DFT results

Q: What does r2SCAN+rVV10 give for a surface O atom (bonded to H and Hf, and to W of the adsorbate; accepting an H bond from O, donating an H bond to O; 0.2 Å above the adsorbate-free surface's top heavy atom) beside reacted W(NtBu)2(NMe2)2 (turned into C12H31N4OW (with OH from the slab, on Hf and O)) on OH-terminated m-HfO$_2$($\bar{1}$11) (terminal OH: 2.3 nm⁻², bridging OH: 2.3 nm⁻²) (surface coverage 0.57 nm⁻²) (remark: other products may be lower)?
A: The O-H bond distance is 0.97 Å, the O-Hf bond distance is 2.77 Å, the substrate–adsorbate bond distance d(O–W) is 2.09 Å, the d(H···A) of the H-bond accepted from O is 1.57 Å and the H···acceptor distance of the hydrogen bond donated to O is 1.90 Å.